Simulation summary

Crystal, Symmetry, Case, measured, Theory, Remark, Result
Ba2SrTeO6, R-3, -, -, r2SCAN, -, "electronic permittivity 3.63; lowest optical vibration at Γ 35 cm⁻¹; highest vibration at Γ, with the longitudinal shift 727 cm⁻¹"
Sr4SeS3, C2/m, -, -, r2SCAN, -, formation energy -2.44 eV/atom
Te2SO7, Pmn2_1, -, -, r2SCAN+rVV10, -, shear modulus 22 GPa; Young's modulus 56 GPa
GeAs4Se4, P-3m1, -, -, r2SCAN+D4, -, net magnetic moment 0.00 μB/atom
nickel monosilicide, Pmmn, -, -, r2SCAN, -, net magnetic moment 0.00 μB/atom
sphalerite-type cadmium telluride, -, "temperature: 600, bands: hse06, carriers: electrons, doping: 19", -, "AMSET without the carriers' screening of phonons (r2SCAN's bands fitted to HSE06's, with spin-orbit coupling)", -, mobility of electrons at 600 K by AMSET 242 cm²/(V s); mobility of electrons at 600 K by AMSET along the second-best axis 242 cm²/(V s); share of polar phonons in the pure crystal's scattering of electrons at 600 K 96 %; rate at which polar phonons scatter electrons in the pure crystal at 600 K 60.5 per ps; mobility with 10¹⁹ electrons per cm³ at 600 K by AMSET 169 cm²/(V s); conductivity with 10¹⁹ electrons per cm³ at 600 K by AMSET 270 S/cm
FeZn2, Cmcm, -, -, "PBEsol, harmonic", -, "lowest optical phonon at Γ (negative if imaginary) by PBEsol 86 cm⁻¹; highest phonon at Γ without the LO shift by PBEsol 273 cm⁻¹; lowest phonon among the waves that double the cell (negative if imaginary) by PBEsol 29 cm⁻¹; most imaginary phonon (negative, or 0 if there is none) by PBEsol 0 cm⁻¹; top of the phonon spectrum by PBEsol 277 cm⁻¹; mean phonon frequency by PBEsol 170 cm⁻¹"
Ag2SiSe3 (001), P2_1/c, -, -, r2SCAN, -, ionization energy 5.44 eV
elpasolite Cs2NaMoCl6, -, -, -, HSE06, -, birefringence at 193 nm on HSE06's bands 0.037; refractive index at 193 nm on HSE06's bands 1.86
NbV3O8, Pmma, -, -, r2SCAN+U, -, net magnetic moment 0.33 μB/atom
Hf2Zr2O, C2/m, -, -, PBEsol, -, volume 18.2 Å³/atom
CoPd2F9, P321, -, -, r2SCAN, -, net magnetic moment 0.17 μB/atom
SrBi2Te4, R-3m, -, -, r2SCAN+rVV10, -, "lowest optical vibration 27 cm⁻¹; highest vibration at Γ, with the longitudinal shift 169 cm⁻¹"
Zr2Ir (112), I4/mcm, -, -, r2SCAN, -, work function 3.80 eV
ZrFeCo (101), Imma, -, -, r2SCAN, -, surface energy 2.33 J/m2
Ca2Si2As3P, C2, -, -, r2SCANh, -, "electronic permittivity 8.73; lowest optical vibration at Γ 57 cm⁻¹; highest vibration at Γ, with the longitudinal shift 513 cm⁻¹"
KNaNbOF5, P4/nmm, -, -, r2SCAN, -, density 2.96 g/cm³; energy above competing phases 9 meV/atom; cohesive energy 4.97 eV/atom
YRh2B2C, I4/mmm, -, -, r2SCAN, -, "spin polarisation of the current, negative for the minority spin 0.00 %; lowest plasma frequency of any direction 4.33 eV; highest plasma frequency of any direction 4.78 eV; resistivity times mean free path 13.6 10⁻¹⁶ Ω m²; resistivity times mean free path, along the best axis 13.0 10⁻¹⁶ Ω m²; resistivity times mean free path, along the worst axis 15.2 10⁻¹⁶ Ω m²"
Li2Ni3Zn4, P-3m1, "(10-12) surface, no spin", -, r2SCAN, -, surface energy 1.35 J/m2
Ba3Sr4O7, R-3m, -, -, HSE06, -, calculated least direct gap 4.06 eV; calculated band gap with spin-orbit coupling 4.00 eV; density 5.52 g/cm³; energy above competing phases 22 meV/atom
L12 ScAl3, Pm-3m, -, "bulk modulus 99 GPa (L1_2, 298 K)", r2SCAN, -, bulk modulus 94 GPa
Pt5InP, P4/mmm, -, -, r2SCAN, -, density 16.88 g/cm³; energy above competing phases -26 meV/atom; cohesive energy 5.39 eV/atom; states at Fermi level 0.18 per eV per atom
Er5Pt2Tl4, Pbam, -, -, "r2SCAN, with independent particles", -, film's extinction coefficient k at 365 nm 2.56; film's refractive index n at 365 nm 2.06
Cu2InBSe4, I-42m, -, -, r2SCANh, -, volume 20.3 Å³/atom
L21 Co2MnGa, -, -, -, "r2SCAN, quasi-harmonic to first order", -, mean linear thermal expansion at 300 K by r2SCAN 13.47 10⁻⁶/K; mean linear thermal expansion from 300 to 1000 K by r2SCAN 15.1 10⁻⁶/K; mean Grüneisen parameter at 300 K by r2SCAN 2.04; thermal pressure coefficient at 300 K by r2SCAN 6.82 MPa/K
Zr6ON2 (21-31), P-31m, -, -, r2SCAN, -, surface energy 1.86 J/m2
Ac6IrO12, R-3, -, -, "r2SCAN with the gap of HSE06, with independent particles", -, film's extinction coefficient k at 193 nm 0.66; film's refractive index n at 193 nm 2.37
Cs2Ti2O5, C2/m, (001) surface, -, r2SCAN, -, ionization energy 4.65 eV
Nd4AsTe3, C2/m, -, -, r2SCAN+rVV10, 4f moments left out, net magnetic moment 0.00 μB/atom
RbSb, P2_12_12_1, -, -, "r2SCAN with independent particles and HSE06's gap, where absorption reaches 1 per μm", -, photon energy at which absorption reaches 1 per μm 1.12 eV
InAs2Te, P4/mmm, -, -, "r2SCAN, intrinsic part, bands filled at 300 K", -, spin Hall conductivity in r2SCAN with the spin along its own flow 41 ħ/e S/cm; spin Hall conductivity in r2SCAN 70 ħ/e S/cm
Sc2RhGa, P4/mmm, -, -, r2SCAN, -, net magnetic moment 0.00 μB/atom